When O_i point defect near the interface of a-HfO2 on a-In2O3 (in amorphous In2O3, 6.8 Å away from interface 1, relaxed coordination 1 × In + 2 × O in charge state +2 and 4 × In in charge state -2) is calculated with r2SCAN meta-GGA (remark: one site in one model; a metastable level in HSE06; the glass itself may hold the carrier; the defect moves or rebonds away from this site; the same calculation in HSE06 missed its lab check), the trap energy ET − EV for the +1/0 transition, with respect to the a-In2O3 valence band is 0.47 eV.